Calculated properties

| Formula | Space group | Case | experimental value | Theory | Result |
|---|---|---|---|---|---|
| RuCu5Al | R3m | - | - | DFT (PBEsol) | D(E) averaged from about 0.2 eV below to about 0.2 eV above EF 0.603 states/eV per atom |
| C7H9NO2Se | P1 | -1.2% uniaxial strain along [001] | - | HSE06+D3 | computed band gap 5.2 eV |
| CoNi3GeSi3 | R3 | -1.5% biaxial strain in the (0001) plane | - | SevenNet-l3i5 (machine-learned potential) | volume per atom 12 Å³/atom |
| Cr2BiTe6 | P-31m, trigonal | collinear AFM, moments changing sign from one (11-20) plane to the next | - | r2SCAN meta-GGA | D(E) averaged from about 0.4 eV below to about 0.4 eV above EF 0.504 states/eV per atom; largest atomic spin magnetic moment 2.801 μ_B |
| Tl2GaAl2N5 | I-4m2, tetragonal | - | - | HSE06 hybrid DFT | computed band gap 0.7 eV |
| CaZrN2 | R-3m, rhombohedral | lattice fixed to that of SrZrN2 | - | r2SCAN meta-GGA | average nearest-neighbor distance 2.381 Å; average Ca-site bond length (6 nearest neighbors) 2.605 Å |
| InGaO3 | P61, hexagonal | - | InGaO3 (β-Ga2O3 type, C2/m): band gap = 3.3 eV (approximate) | DFT (PBEsol) | computed band gap 2.0 eV |
| CoPdNi3 | Imm2, orthorhombic | uniaxial strain ε = +2.4% along [001] | - | r2SCAN meta-GGA | computed band gap 0.0 eV |